Simulation summary

## orthorhombic HfO2 (Pca2_1, orthorhombic), complex formed by Sc replacing Hf and Ta replacing Hf, defect charge -1, electron spin 1/2, point symmetry ~C1
HSE06 results
remark: the electron may be partly the host's own
sum of Hf atomic spin populations: 0.06 electrons
sum of O atomic spin populations: 0.23 electrons
sum of Sc atomic spin populations: 0.00 electrons
sum of Ta atomic spin populations: 0.71 electrons